Simulation summary

RPA+ on r²SCAN's orbitals gives interstitial nitrogen (Nᵢ) diffusion in diamond-cubic Si (singly negative) (remark: r2SCAN's gap at that k-point is only 0.36 eV in one structure, and the RPA is unsure at small gaps) an energy barrier for migration in three dimensions of 0.43 eV.

CCSD(T) embedded in RPA+ predicts that interstitial gold (Auᵢ) diffusion in diamond-cubic C (singly negative) (remark: The program warned of embedding_orbital_count_uncertain) has an energy barrier for migration in three dimensions of 7.62 eV.

CCSD(T) embedded in RPA+ predicts that vacancy-assisted diffusion of substitutional sulfur on silicon sites in 3C-SiC (singly positive, unpaired electrons: 1) (remark: The program warned of gap_may_close and lost_moment; The program warned of embedding_orbital_count_uncertain, gap_may_close and lost_moment; this method missed its lab check) has an energy barrier for migration in three dimensions of 6.33 eV.

r2SCAN meta-GGA predicts that vacancy-assisted diffusion of substitutional sulfur on oxygen sites in θ-Al₂O₃ (doubly positive) has a migration barrier height along [0 1 0] of 2.27 eV, a highest transition-state energy among solute hops of 1.35 eV, an upper-bound migration energy Em parallel to the (1 0 0) plane of 3.03 eV and an upper bound to the energy barrier for migration in three dimensions of 4.14 eV.